crystal & symmetry & method & calculated energy band gap [eV] \\
\hline
Na2Au2SeS & Amm2 & HSE06 & 2.82 \\
Cu₂InBS₄ & I4̄ & HSE06 & 2.44 \\
YScMg₂Au₄ & R3̄m & r²SCAN & 0.00 \\
Cs₂Cu₂ZrSe₄ & C222 & HSE06 & 2.62 \\